compound & method & remark & log₁₀ of the charge carried by compensating defects in e per cm³ \\
\hline
WS2 doped to 10^20.7 cm⁻³ with niobium and grown at 1100 °C with the anion chemical potential a fraction 0.9 of the way from the anion-poor to the anion-rich limit & VASP (PBEsol) & an upper limit & 12 \\